Formula	Symmetry	System	Functional	Remark	Result
V2PdAu5	I4/mmm	-	HSE06	-	D(E) averaged from about 0.4 eV below to about 0.4 eV above E<sub>F</sub> 0.374 states/eV per atom; spin polarization around the Fermi energy 27.64 %; largest on-site spin moment 2.673 Bohr magnetons
CoNi2CuAl4	P4mm	neutral Co-on-Ni antisite (site 1 of 2), 32-atom cell	vdW-DF2	-	D(E) averaged from about 0.4 eV below to about 0.4 eV above E<sub>F</sub> 0.387 states/eV per atom; spin polarization around the Fermi energy 5.33 %; total spin magnetic moment of the cell 1.736 Bohr magnetons; largest on-site spin moment 0.453 Bohr magnetons
YIrBi	P31m	-	r²SCAN+D3(BJ)	-	D(E) averaged from about 0.4 eV below to about 0.4 eV above E<sub>F</sub> 0.437 states/eV per atom
Sn<sub>4</sub>CoMn	C2/m	-	r2SCAN	doubtful	D(E) averaged from about 0.4 eV below to about 0.4 eV above E<sub>F</sub> 0.380 states/eV per atom; spin polarization around the Fermi energy 15.84 %; largest on-site spin moment 3.970 Bohr magnetons